Calculated properties

transition-state theory on rev-vdW-DF2//r2SCAN+rVV10 run on amorphous SiO2 with 4.1 OH per nm², reaction O-H* + MoO2Cl2 → O-MoO2Cl* + HCl at a full inhibitor layer of 1,3-dimethylimidazol-2-ylidene (bound by IMe + H* → C5H9N2*; 0.7 per nm²), 1.45 nm² cell, gas at 10 Pa (remark: not checked against measurements; one patch of a glass that a learned potential made; the slab has a lower form; with estimated vibrations) finished: Arrhenius activation energy E_a with the adsorbed state as initial state, T = 400 °C = 1.22 eV, log10 of the surface reaction rate constant relative to the adsorbed state, k in s⁻¹, T = 400 °C = 4.1, log10 of the reverse rate constant in s⁻¹ at 400 °C = 11.8, log10 of the reaction probability per surface collision at 400 °C = -4.1
r2SCAN ΔSCF on r2SCAN+rVV10 geometries run on pristine RuAl(110), surface Ru atom (bonded to 6 Al and 4 Ru, and to C and Si of the adsorbate; 0.3 Å above the adsorbate-free surface's top heavy atom) beside reacted SiMe3F (split into C2H6FSi (on Ru) and CH3 (on Ru)), areal coverage of 1.00 per square nanometer (remark: its lab check passed, but had no case like this; other products may be lower) finished: Ru 3d5/2 binding energy shift relative to the substrate peak = 0.49 eV, initial-state Ru 3d5/2 chemical shift referenced to the substrate signal = 0.47 eV, Ru 3d5/2 XPS shift due to final-state effects, measured from the substrate's own peak = 0.02 eV
LAK + defect scattering theory run on Ir (Fm-3m), substitutional Be (remark: spin-orbit coupling would change it) finished: residual resistivity per atomic percent in the dilute limit = 4.12 μΩ cm per at.%
DFT (r2SCAN) run on Rh substituting for W in amorphous W36Si14N50, avg. over sites (remark: not checked against measurements; a learned potential made the glass; the glass settled further at some sites) finished: E_sub (vs. bulk Rh and bulk W) = -0.16 eV
HSE06 on r2SCAN geometries run on low-density amorphous InGaZnO4 (4.75 g/cm³), O atom (bonded to 2 Ga and 1 Zn; 3.77 Å from the defect) at an O vacancy holding one H (charge +1; as H on metal; the missing O was bonded to 2 In and 1 Zn; nearest metals In at 2.1 Å, Zn at 2.5 Å, In at 2.6 Å, Zn at 2.9 Å and Zn at 3.7 Å) (remark: such values missed their lab check; a learned potential made the glass) finished: NQCC C_Q for ¹⁷O = 4.73 MHz
r2SCAN on r2SCAN+rVV10 geometries run on bare NiAl(110), surface Ni atom (bonded to 6 Al and 4 Ni, and to Ti of the adsorbate; 0.1 Å below the adsorbate-free surface's top heavy atom) beside intact adsorbed TiBr4, coverage 1.08 per nm² finished: Bader effective charge of nickel in the ground state = -2.07 e, Q_Bader of Ni (final state, incl. core-hole charge) = -1.40 e
HSE06 on r2SCAN geometries run on amorphous indium gallium oxide with an atomic In:Ga ratio of 1:1, O atom (bonded to 3 In and 1 Ga at 1.93 to 2.39 Å), undefected host, quenched structure no. 2 (remark: such values missed their lab check; a learned potential made the glass) finished: NQCC C_Q for ¹⁷O = -1.41 MHz
transition-state theory on rev-vdW-DF2//r2SCAN+rVV10 run on bare Ru(0001), HfCl4 adsorbed on a full inhibitor layer of butanoic acid (bound by nPrCOOH → C4H7O2* + ½ H2; 6.3 per nm²), 1.57 nm² cell, gas at 10 Pa (remark: not checked against measurements; with estimated vibrations) finished: log10(equilibrium coverage) of the molecularly adsorbed species at 250 °C, as a fraction of sites and with reactions neglected = -10.6